Calculated properties

## Mo-site Zn in amorphous Mo2C, mean over sites
RPBE on r2SCAN geometries results
remark: not checked against measurements; a learned potential made the glass; sites were chosen for an easy hop of the host's atom
vacancy binding energy, Eb, with a neighbouring Mo vacancy (positive if attractive): 0.26 eV

## Mo-site In in amorphous MoN, mean over sites
PBEsol on r2SCAN geometries results
remark: not checked against measurements; a learned potential made the glass; only 2 sites gave a value; sites were chosen for an easy hop of the host's atom
vacancy binding energy, Eb, with a neighbouring Mo vacancy (positive if attractive): 1.11 eV